We ran r²SCAN+rVV10 on P21/m Nb2Se3(10-1) on Pnna GeAsSe(001) and found that its minimum distance across the interface d_min is 3.40 Å and its interfacial dipole is 0.09 eV. We ran r²SCAN+rVV10 on tungsten(110) [Pm-3n] on tetragonal AlInAs2(100) [zincblende (110)] and found that its minimum distance across the interface d_min is 2.56 Å and its interfacial dipole is -0.41 eV. We ran r²SCAN+rVV10 on P63/mmc Ho(10-10) on I41/a BaWO4(001) and found that its minimum distance across the interface d_min is 2.15 Å and its interfacial dipole is 0.64 eV. When hexagonal La10Si8O3(10-10) on rhombohedral molybdenum disulfide (0001) is calculated with r²SCAN+rVV10, the minimum distance across the interface d_min is 2.80 Å and the interfacial dipole is -2.34 eV. We ran r²SCAN+rVV10 on Fd-3m Ge(100) on R-3 Ba2BiSbO6(01-12) and found that its minimum distance across the interface d_min is 1.83 Å. When tetragonal V3S(100) on cubic indium arsenide (110) is calculated with r²SCAN+rVV10, the minimum distance across the interface d_min is 2.44 Å and the interfacial dipole is -0.85 eV. When hexagonal BaAg5(10-10) on cubic gallium antimonide (110) is calculated with r²SCAN+rVV10, the minimum distance across the interface d_min is 2.84 Å and the interfacial dipole is -1.70 eV. When cubic palladium(111) on rhombohedral barium hexafluorosilicate (11-20) is calculated with r²SCAN+rVV10, the minimum distance across the interface d_min is 2.51 Å and the interfacial dipole is 0.37 eV. When Fm-3m Au(111) on P-1 Te3SeO8(001) is calculated with r²SCAN+rVV10, the minimum distance across the interface d_min is 2.74 Å and the interfacial dipole is 0.74 eV. We ran r²SCAN+rVV10 on Im-3m Mo(100) on P42/mmc PtS(101) and found that its minimum distance across the interface d_min is 2.40 Å and its interfacial dipole is -1.44 eV. When cubic MgAu(100) on cubic YAG(100) is calculated with r²SCAN+rVV10, the minimum distance across the interface d_min is 1.86 Å and the interfacial dipole is 1.07 eV. We ran r²SCAN+rVV10 on hexagonal yttrium disilicide (10-10) on tetragonal silver zinc tin sulfide (110) and found that its minimum distance across the interface d_min is 2.21 Å and its interfacial dipole is -1.03 eV. When tetragonal Mo3B2(110) on rhombohedral RbTbSe2(10-14) is calculated with r²SCAN+rVV10, the minimum distance across the interface d_min is 2.70 Å and the interfacial dipole is 2.11 eV. When Pbam Ru5Si3(110) on F-43m ScAuSn(110) is calculated with r²SCAN+rVV10, the minimum distance across the interface d_min is 2.53 Å and the interfacial dipole is 0.43 eV. When Fm-3m CeO2(111) on Fd-3m Ge(111) is calculated with r²SCAN+rVV10, the minimum distance across the interface d_min is 1.80 Å. We ran r²SCAN+rVV10 on P6/mmm BaAg5(11-21) on Pmc21 AlInN2(010) [wurtzite (10-10)] and found that its minimum distance across the interface d_min is 2.26 Å and its interfacial dipole is -1.28 eV.